Q: What does scalar-relativistic LDA give for an isolated pair of neutral Sn and Re atoms (lowest electronic state found, classical scattering by the repulsive part of the potential, by centre-of-mass energy) (remark: not checked against measurements)?
A: The momentum transfer cross-section σmt at a collision energy of 100 eV is 5.51 Å², the momentum transfer cross-section σmt at a collision energy of 300 eV is 3.59 Å², the momentum transfer cross-section σmt at a collision energy of 1000 eV is 2.08 Å² and the momentum transfer cross-section σmt at a collision energy of 3000 eV is 1.18 Å².

Task: estimate the r²SCAN result for an O atom (bonded to 2 In and 2 Zn; 3.37 Å from the defect) at interstitial H (charge -1; as a hydroxyl; nearest metals Zn at 2.3 Å, Zn at 2.5 Å, Zn at 2.7 Å, In at 2.7 Å and In at 2.8 Å) in amorphous In-Ga-Zn oxide (In:Ga:Zn = 4:2:3) (remark: such values missed their lab check; a learned potential made the glass; it may ionize in a larger cell; metals trap two of the electrons, and in HSE06 such forms are almost never as stable as charge +1).
Answer: C_Q(¹⁷O) 2.81 MHz and quadrupole asymmetry parameter η 0.87

Q: What does RPBE on rescaled r²SCAN geometries give for a free-standing (001) slab, 0.84 nm thick, of orthorhombic nickel silicide NiSi in #62 (slab of 12 atomic layers cleaved to leave Si 0.59 Å above the underlying Ni plane on each face, upper face carrying an ordered array of 5.9 O adatoms per nm²) (remark: this method missed its lab check on elements' work functions)?
A: The mean work function φ (upper and lower surfaces) is 4.82 eV.

Q: What does r²SCAN give for an O atom (bonded to 2 Ga and 1 Zn; 4.00 Å from the defect) at interstitial H (charge -1; as a hydroxyl; nearest metals Zn at 2.4 Å, Zn at 2.5 Å, Zn at 2.6 Å, Zn at 2.8 Å and Ga at 2.8 Å) in amorphous Ga-Zn mixed oxide with a molar Ga-to-Zn ratio of 2:1 (remark: such values missed their lab check; a learned potential made the glass; metals trap two of the electrons, and in HSE06 such forms are almost never as stable as charge +1; includes a lasting rearrangement of the glass)?
A: The C_Q(¹⁷O) is 5.33 MHz and the quadrupole asymmetry parameter η is 0.59.

Q: What does GGA-PBEsol give for S substituting for Ru at the RuAl(110)/N-terminated TiN(111) coincidence interface (one solute atom per 1.64 nm², with TiN strained 1.7% and -1.2% to fit a 13:21 surface-cell match at 11.3° rotation) (remark: the same calculation in r2SCAN missed its lab check; an idealized interface, with no sites tried inside the TiN)?
A: The change in ideal work of separation per segregant atom, Rice-Wang thermodynamic model, segregant on the RuAl fracture surface (negative if embrittling) is -1.25 eV.

Q: What does GGA-PBEsol give for tetragonal P42/nmc HfO2 with N occupying 9.38% of anion sites and compensating V_O on 4.69% of O sites (relaxed lattice, Hf32O55N6 simulation cell) (remark: the same calculation in r2SCAN+rVV10 missed its lab check; the tetragonal cell is distorted, and is tetragonal only on average; the cell is held, and may deform if free; functionals disagree widely; the atoms moved further after the cell was relaxed, which leaves some stress)?
A: The mean static relative permittivity at constant strain is 51.1, the lowest principal low-frequency permittivity at constant strain, electronic plus ionic is 22.8, the second-largest principal static permittivity at constant strain is 40.6 and the largest principal static dielectric constant at fixed strain is 89.8.

Q: What does r²SCAN+rVV10 on r²SCAN geometries give for cleavage along a (111) plane doped with Sb at Al sites in cubic Al in #225 (Γ_Sb = 3.63 nm⁻² (1 per 4 primitive 2D cells), cell charge q = 0, cleaved between atomic planes spaced by 2.30 Å) (remark: the same calculation in r2SCAN missed its lab check)?
A: The change in relaxed cleavage energy per antimony atom (energy of segregation from the crystal to the cleaved surface, negative means embrittlement) is -1.44 eV and the relative change in relaxed W_sep vs. the pure crystal is -37.9 %.

Task: estimate the HSE06 + transition-state theory with a kT/h prefactor result for a regular O atom near the amorphous Al2O3/bixbyite In2O3(001) interface (0.1 Å into the amorphous Al2O3 from interface 1, total charge +1, reaction: O-H → H on another O, sought towards the channel's middle) (remark: one path at one site in one model; not checked against measurements).
Answer: log10 kr (s⁻¹, ZPE-corrected, T = 125 °C) 5.1 and log10 kr (s⁻¹, ZPE-corrected, T = 400 °C) 8.5

Q: What does DFT-LDA give for wurtzite Al0.67Sc0.33N with B on 16.7% of the cation sites ((0001) film at 0% biaxial strain, one quasi-random Al24Sc16B8N48 cell, uniform polarization reversal through the layered hexagonal structure)?
A: The half of the polarisation reversal 2P_s along the c-axis is 99.0 μC cm⁻².

Task: estimate the PBE0-D3(BJ)//ωB97X-D3(BJ) result for the gas-phase dissociative electron attachment e⁻ + BH(OtBu) → BH + OtBu⁻ (remark: not checked against measurements).
Answer: reaction threshold energy from thermochemistry at 0 K 3.70 eV

Task: estimate the B2GP-PLYP-D3(BJ)//ωB97X-D3(BJ) result for the dissociation of an isolated Ta(O)H molecule into TaO and H⁻ upon capture of a free electron (remark: not checked against measurements; a ground state's spin is unsure).
Answer: reaction threshold energy from thermochemistry at 0 K 1.88 eV

Q: What does r²SCAN+rVV10 give for the etch step (*N)2(*NH)SiF + CH2F2(g) → (*N)2SiF2 + *NH(CH2F) (CH2F2 breaking the Si-N back bond (to *NH)) on β-Si3N4(0001) with 6.0 NH2 and 6.0 NH per nm² (1.50 nm² cell) (remark: this method missed its lab check on barriers; other bonds change too)?
A: The backward reaction barrier is 1.85 eV.

Q: What does one-shot HSE06 on r²SCAN+rVV10 orbitals and geometries give for a freestanding (001)-oriented film of GeO2 in the α-PbO2 structure (Pbcn, 5 cation layers thick) (4.3 x 5.3 x 4.8 Å reference cell for hkl, uncovered surfaces) (remark: this method missed its lab check; the k-mesh can miss a band edge)?
A: The bulk-referenced ionization potential (average of the two surfaces) is 9.90 eV.

Q: What does r²SCAN+rVV10 + transition-state theory with a kT/h prefactor give for an O vacancy near the interface of amorphous SiO2 on monolayer MoS2 (2.5 Å into the amorphous SiO2 from interface 1, total charge 0, reaction: Si-Si + HF → Si-F + H-Si) (remark: one path at one site in one model; not checked against measurements)?
A: The log10(k_forward [s⁻¹]), ZPE included, at 125 °C is 2.7, the log10(k_forward [s⁻¹]), ZPE included, at 400 °C is 7.1, the log10 kr (s⁻¹, ZPE-corrected, T = 125 °C) is -32.9 and the log10 kr (s⁻¹, ZPE-corrected, T = 400 °C) is -14.0.

Q: What does r²SCAN on HSE06 geometries give for Ca(In) in bixbyite In2O3 (charge +1, spin 1, on the In site with 6 O at a mean 2.18 Å, about Ci symmetry, nucleus: Ca with 6 O at 2.28 to 2.37 Å, part of the defect, 2.37 Å from the atom with the most spin) (remark: a lower, rearranged state exists)?
A: The calcium-43 NQCC is -4.42 MHz and the Voronoi atomic spin population ρ is -0.007 electrons.

Q: What does RPBE//PBE0-D3(BJ) give for the gas-phase reaction Si(CH3)3(OC(CF3)(CHC(CF3)(O))) → Si(CH3)3(OC(CF3)(CHCO)) + CF3 (remark: not checked against measurements)?
A: The 298 K enthalpy of reaction is 272.2 kJ mol⁻¹.